We ran r²SCAN on Ba3Lu4O9 (space group R3) (+1.5% uniaxial strain along [1-100]) and found that its lowest Γ-point phonon frequency excluding acoustic modes (imaginary reported as negative) is 34.71 1/cm, its ⟨ε_∞⟩ is 4.005 and its direction-averaged n(0) is 2.001.